GaAlAs2 in the P-4m2 structure with 6.25% S occupancy of the As sublattice (1.4×10²¹ cm⁻³), ordered alloy, periodic array of neutral dopants, at the undoped r2SCAN lattice, no spin-orbit coupling
functional: HSE06 on r2SCAN geometries
remark: not checked against measurements
energy separation of the Γ valley from the lowest conduction band minimum in the undoped crystal: 0.049 eV
change with doping in the energy of the zone-centre valley relative to the conduction band edge: -0.157 eV
energy of the conduction-band valley at fractional position 0.94 along the Γ→M line relative to the conduction-band minimum, undoped host: 0.254 eV
change on doping of the conduction-band valley energy at 0.94 from Γ to M relative to EC: 0.060 eV

diamond-cubic Ge (Fd-3m) with 3.12% of its atoms replaced by O (1.4×10²¹ cm⁻³), periodic array of neutral dopants, at the undoped r2SCAN lattice, site symmetry mm2, no spin-orbit coupling, conduction band edge taken at L
functional: TASK on r2SCAN geometries
remark: not checked against measurements; the host is distorted throughout the cell; another form is close in energy, and other methods may prefer it; its carriers are neither clearly free nor bound
energy separation of the Γ valley from the lowest conduction band minimum in the undoped crystal: -0.077 eV
Δ-valley energy at 0.81 Γ–X relative to the CBM (undoped): 0.439 eV

GaAlAs2 (P-4m2) doped with silicon to 6.8×10²⁰ cm⁻³ (6.25% of the gallium sites), ordered alloy, periodic array of neutral dopants, at the undoped r2SCAN lattice, no spin-orbit coupling
functional: TASK on r2SCAN geometries
remark: not checked against measurements
energy separation of the Γ valley from the lowest conduction band minimum in the undoped crystal: 0.160 eV
change with doping in the energy of the zone-centre valley relative to the conduction band edge: 0.010 eV
energy of the conduction-band valley at fractional position 0.94 along the Γ→M line relative to the conduction-band minimum, undoped host: 0.352 eV
change on doping of the conduction-band valley energy at 0.94 from Γ to M relative to EC: 0.018 eV

Ge (Fd-3m) doped with 1.56 at.% substitutional Mn (6.8×10²⁰ cm⁻³), periodic array of neutral dopants, at the undoped r2SCAN lattice, no spin-orbit coupling, conduction band edge taken at L
functional: HSE06 on r2SCAN geometries
remark: not checked against measurements; its carriers are neither clearly free nor bound
energy separation of the Γ valley from the lowest conduction band minimum in the undoped crystal: -0.043 eV
change with doping in the energy of the zone-centre valley relative to the conduction band edge: 0.019 eV
Δ-valley energy at 0.81 Γ–X relative to the CBM (undoped): 0.323 eV
doping-induced shift of the conduction band valley at 0.81 of the way from Γ to X relative to the band edge: -0.038 eV

Ge (Fd-3m) with S on 1.56% of the Ge sites (6.8×10²⁰ cm⁻³), periodic array of neutral dopants, at the undoped r2SCAN lattice, no spin-orbit coupling, conduction band edge taken at L
functional: r²SCAN
remark: not checked against measurements; its carriers are neither clearly free nor bound
energy separation of the Γ valley from the lowest conduction band minimum in the undoped crystal: -0.062 eV
Δ-valley energy at 0.81 Γ–X relative to the CBM (undoped): 0.346 eV

Ge (Fd-3m) doped with 1.56 at.% substitutional Se (6.8×10²⁰ cm⁻³), periodic array of neutral dopants, at the undoped r2SCAN lattice, no spin-orbit coupling, conduction band edge taken at L
functional: TASK on r2SCAN geometries
remark: not checked against measurements; its carriers are neither clearly free nor bound
energy separation of the Γ valley from the lowest conduction band minimum in the undoped crystal: -0.077 eV
change with doping in the energy of the zone-centre valley relative to the conduction band edge: -0.016 eV
Δ-valley energy at 0.81 Γ–X relative to the CBM (undoped): 0.439 eV
doping-induced shift of the conduction band valley at 0.81 of the way from Γ to X relative to the band edge: 0.154 eV